First-principles data

According to SevenNet-0 (machine-learned potential), Cd₂SiGeP₄ [I4̄, #82] has a mean atomic volume of 22.5 Å^3/atom. According to PBEsol+DMFT, a (001)-oriented surface of MnNiP [P4/nmm, #129] (film 11.6 angstroms in thickness) has a largest long-lived d-shell local moment in the paramagnetic state of 3.598 Bohr magnetons and a highest instantaneous on-site magnetic moment of the d electrons of 3.729 Bohr magnetons. At the r2SCAN level, Ca replacing Ba in scheelite-type BaWO₄ (substituted fraction x = 1/4) shows a lattice parameter along the a axis of 5.564 Å, a c of 12.31 Å, a mean dopant–neighbour distance over the 8 closest atoms of 2.601 Å and an atomic volume change ΔΩ/Ω0 of -5.656 %. According to HISS, Cl replacing Se in Pd₅ZnSe [P4/mmm, #123] (substituted fraction x = 1/4) has a density of electronic states g(E) within roughly 0.4 eV on either side of the Fermi level of 0.212 states/eV per atom. At the HSE06 level, Cd₄HgSeTe₄ [Imm2, #44] shows a theoretical bandgap of 1.00 eV. At the r2SCAN level, a neutral N vacancy (next to 2 Mo and 4 W) in WMo₃N₂ [P4̄m2, #115] (24-site supercell) shows a mean outward NN displacement Δr around the defect of -0.092 Å and a maximum change in position of a host atom of 0.175 Å. At the HSE06 level, Se substituting for S in Cs3RbS2 [P-4m2] (1 in 16) shows a lattice parameter along the a axis of 5.726 Å, a c of 8.098 Å, a mean dopant–neighbour distance over the 8 closest atoms of 3.576 Å and an atomic volume change ΔΩ/Ω0 of 0.698 %. According to r2SCAN+SOC, CsClF [I4/mmm, #139] (remark: doubtful: it includes the strain energy of another functional's geometry) has an enthalpy of formation of -2.01 eV atom⁻¹. At the PET-MAD-S 1.6 (machine-learned potential) level, La2Os4Ga3CuC2 [I4mm] shows a bulk elastic modulus of 139 GPa. At the HSE06 level, Sn substituting for Sb in NaGeSb [P63mc] (1 in 8) shows a theoretical energy of the lowest unoccupied state relative to the highest occupied state of 0.000 eV. At the PBEsol level, Au₇Ag₃Sn₂ [P2/m, #10] shows a density of electronic states g(E) within roughly 0.4 eV on either side of the Fermi level of 0.362 states/eV per atom. According to PET-MAD-S 1.6 (machine-learned potential), Hf₅NbN₆ [R32, #155] has an enthalpy of formation of -1.83 eV atom⁻¹. At the PBEsol level, Zn substituting for Ge (6-fold site) in CaGe2O5 [Pbam] (1 in 8) shows a substitutional energy of 4.42 eV. At the r2SCAN+D3(BJ) level, the (11-20) surface of Ru3RhPt2 [P3m1] (6.8 Å film) shows a theoretical bandgap of 0.00 eV. According to N12, a (100)-oriented surface of HfPd₅Cu₂ [I4/mmm, #139] (film 10.0 angstroms in thickness) (remark: doubtful: it includes the strain energy of another functional's geometry) has a surface energy γ of 1.80 J/m2. At the HISS level, a (100)-oriented surface of Ag₂GaBS₄ [I4̄, #82] (film 13.7 angstroms in thickness) shows an E_vac − E_CBM of 4.05 eV. At the MS1 level, Cu₂Cr₃SbSe₈ [R3̄m, #166] shows a density of electronic states g(E) within roughly 0.4 eV on either side of the Fermi level of 0.283 states/eV per atom, a degree of spin polarisation around EF of 13.67 % and a maximum site-projected spin moment of 2.904 Bohr magnetons. According to optB86b-vdW, Zn replacing Sn (site 3 of 3) in Mg₆Sn₅Bi [C2/m, #12] (substituted fraction x = 1/10) has a density of electronic states g(E) within roughly 0.4 eV on either side of the Fermi level of 0.397 states/eV per atom. According to r2SCAN, a neutral H interstitial in Al7As6Sb [R3m] (42-atom cell) has a maximum change in position of a host atom of 0.393 Å. At the PBEsol level, a neutral Ag vacancy in BaAgGa₆ [P4/mmm, #123] (32-site supercell) (remark: doubtful: the average over energy may be far from the value at the Fermi level itself, and can even change the other way) shows a density of electronic states g(E) within roughly 0.4 eV on either side of the Fermi level of 0.304 states/eV per atom. At the HSE06 level, a slab cut parallel to the (101̄0) plane of Sr₂NiCu (≈7-Å-thick layer, indices in the ordered crystal's lattice basis) (remark: doubtful) shows a density of electronic states g(E) within roughly 0.2 eV on either side of the Fermi level of 0.679 states/eV per atom. According to PBEsol, a neutral Y vacancy (next to 2 Ni and 5 Pt) in Y₃Pt₂Ni [P2₁/m, #11] (relative to the pure elements, supercell of 24 atoms) has a formation energy of 3.87 eV. At the MEAM (force field) level, Pt3Cu2 [R-3m] (remark: without LO-TO splitting) shows an ω_max(Γ) of 169 1/cm. According to MS2, Br replacing Ge in pyrite-type GeN₂ [Pa3̄, #205] (substituted fraction x = 1/8) (remark: doubtful: it includes the strain energy of another functional's geometry) has a substitutional energy of 8.71 eV.